{"compound": "trigonal HfTe2", "space_group": "#164", "system": "under 6 GPa", "method": "PBE+D3(BJ)", "a [angstrom]": 3.722, "c-axis length [angstrom]": 6.288, "crystal density [g/cm³]": 9.546, "mean NN distance [angstrom]": 2.818, "min. Hf–1NN distance [angstrom]": 2.818, "longest center-to-vertex distance in the Hf coordination polyhedron [angstrom]": 2.818, "expt.": "HfTe2 (hexagonal, P-3m1) at ambient pressure: a = 3.95, c = 6.66 Å"}
{"compound": "monoclinic ordered Sn0.25Ge0.25Si0.5O2", "space_group": "#6", "system": "-1.5% isotropic strain within the (001) plane", "method": "DFT-PBEsol", "average volume per atom [Å^3/atom]": 9.1}